Calculated properties

Pu3Pb (Pm-3m); DFT (r2SCAN); per-atom electron population of the occupied Pb(6p) states: 2.4; occupied Pb 6p band centre relative to E_F: -2.17 eV
NH4(HF)3F (R3c); r²SCAN+rVV10 shifted to the HSE06 gap; refractive index for 589 nm light polarised normal to the c axis: 1.36; real part of the refractive index for E ∥ c at 589 nm: 1.32